1. gas-phase ligand exchange Ti(N(CH3)2)3Cp + Si2H6 → TiH(N(CH3)2)2Cp + CH3N(CH3)SiH2SiH3: ωB97X-D3(BJ) Ti–N bond distance (reacting bond, first reactant) 1.91 angstrom, Mayer bond order of the first reactant's reacting titanium–nitrogen bond 1.00, Hirshfeld partial charge on the Ti atom of the first reactant 0.44 e, length of the reacting Si–H bond in the second reactant 1.49 angstrom, Mayer bond order in reactant 2 of the Si–H bond involved in the reaction 0.95, Hirshfeld charge of the reacting Si atom in the second reactant 0.2 e
2. the gas-phase protolysis Ti(CH3)(NH2)Cl2 + NH3 → Ti(CH3)(NH2)2Cl + HCl: ωB97X-D3(BJ) distance between the newly bonded Ti and N atoms in the first product 1.87 angstrom, Ti–N Mayer bond order in the first product (new bond) 1.16, Hirshfeld stockholder charge on the first product's titanium atom 0.54 e, interatomic distance R(H-Cl) of the newly created bond in the second product 1.28 angstrom, MBO of the newly formed H–Cl bond in product 2 0.99
3. third intermediate in the aqueous cleavage of the Ti-N bond of TiF3-NHTi(OH)3 (a cluster model of the oxidised surface of a nitride of Ti) by H2O2 (keeping its O-O bond), 3 further explicit waters, etchant at 1 mol/L, a path on which the metal first binds the new group; at this point: with the bond whole and a new group other than water on the metal: B3LYP-D4/C-PCM Ti–N distance to the leaving group 2.190 angstrom